| Crystal | Case | Method | Remark | Result |
|---|---|---|---|---|
| single Si vacancy at the Si-terminated (021) surface of C49 ZrSi2 | surface reconstruction not considered | r²SCAN | not checked against measurements; another, rearranged cut of this plane is lower; this ideal face wouldn't be stable in equilibrium | ν_0 along [100] from the Vineyard formula 20 THz; magnitude of the imaginary frequency at the saddle point, along [100] 2.0 THz |
| α-AlF3(01-12) with a single AlF3 ad-unit | added Al atom (originally bonded to 5 F) carrying 1 H (the surface has 1 F fewer), 1.92 nm² surface cell | r2SCAN+rVV10 | - | Al Bader charge 2.54 e; Al atom outward displacement 0.06 Å; minimum Al-surface bond length 1.85 Å; number of bonds anchoring the aluminum atom to the surface that remain 4 |